Simulation summary

When Rb4Au4Se3S (Imm2) is calculated with r2SCAN50 (remark: doubtful: it includes the strain energy of another functional's geometry), the energy of mixing from RbAuS and RbAuSe in the Cmcm structure is 1.391 meV/atom.